Simulation summary

| compound | space group | functional | bulk modulus in the Reuss approximation at 300 K calculated with the PBEsol functional [GPa] |
|---|---|---|---|
| Tm2ZnGa3 | P3m1 | PBEsol, Reuss's bound at 300 K | 79.8 |